When Li$_5$NBr$_2$ (space group Immm, orthorhombic) is calculated with HSE, the theoretical least direct gap is 3.49 eV and the theoretical band gap with spin-orbit coupling is 3.33 eV.
We ran HSE on Ba2Pt7O18 (space group P-1) and found that its theoretical least direct gap is 0.72 eV.
When NaCeP$_2$Se$_6$ (space group P2$_1$/c, monoclinic) is calculated with r2SCAN+rVV10, the theoretical least direct gap is 0.98 eV.
When C$_{13}$H$_{14}$N$_2$O$_4$S$_2$ (space group P2$_1$, monoclinic) is calculated with HSE, the theoretical least direct gap is 5.10 eV and the theoretical band gap with spin-orbit coupling is 4.91 eV.
When Mn$_2$OF$_3$ (space group Cmcm, orthorhombic) is calculated with HSE, the theoretical least direct gap is 1.69 eV.
We ran HSE on CsNa$_2$Bi (space group P$\bar{3}$m1, trigonal) and found that its theoretical least direct gap is 0.57 eV and its theoretical band gap with spin-orbit coupling is 0.00 eV.
We ran HSE on Ni$_3$Mn$_3$Te$_2$O$_{16}$ (space group Cm, monoclinic) and found that its theoretical least direct gap is 1.81 eV and its theoretical band gap with spin-orbit coupling is 1.38 eV.
When RhTeI (space group C2/m) is calculated with HSE, the theoretical least direct gap is 1.32 eV, the theoretical band gap with spin-orbit coupling is 0.80 eV and the theoretical least direct gap with spin-orbit coupling is 1.22 eV.
When NiPdAu$_2$O$_4$ (space group C2/m, monoclinic) is calculated with HSE, the theoretical least direct gap is 0.77 eV.
When C$_{12}$H$_{13}$N$_7$O$_3$ (space group P$\bar{1}$, triclinic) is calculated with HSE, the theoretical least direct gap is 3.39 eV and the theoretical band gap with spin-orbit coupling is 3.37 eV.
We ran HSE on BaCeAuSe$_3$ (space group Cmcm, orthorhombic) and found that its theoretical least direct gap is 2.30 eV.
We ran HSE on Hg$_2$V$_3$Br$_8$ (space group C2/m, monoclinic) and found that its theoretical least direct gap is 0.27 eV.